{"compound": "BiSb3Se2Te4", "space_group": "R3m", "system": "(0001)-plane biaxial strain: +3%", "method": "PBE+D3(BJ)", "V/N [Å3/atom]": 30.9}
{"compound": "γ-TiAl", "space_group": "P4/mmm", "system": "6 GPa", "method": "MEAM (force field)", "V/N [Å3/atom]": 15.9}